First-principles data

substitutional Si on the Hf site in the TiN(001)/m-HfO2(010)/TiN(001) metal–insulator–metal stack (3.1 Å from the electrode's outer plane at interface 1, in the monoclinic HfO2, at a site bonded to 7 O, 9.4×10¹³ per cm²) was studied in r2SCAN meta-GGA (remark: one site in one model; includes another atom's leaving its site; includes a wider rearrangement of the stack; not checked against measurements), where its energy of formation with respect to silicon and hexagonal close-packed hafnium, evaluated at the electrode Fermi level equals 2.03 eV.